Calculated properties

We ran PBEsol + dilute-defect thermodynamics with r2SCAN vibrations on molybdenum on the silicon site (Mo_Si) in molybdenum disilicide (MoSi2) in I4/mmm, tetragonal (remark: not checked against measurements; may not be converged with the cell's size) and found that its lg cd at thermal equilibrium, 400 °C, stoichiometric material, cd per lattice site is -33.1, its log10 ceq (per lattice site) at 400 °C, Mo-rich by 0.2 at.% is -2.7 and its log10 ceq (per lattice site) at 400 °C, Si-rich by 0.2 at.% is -54.9.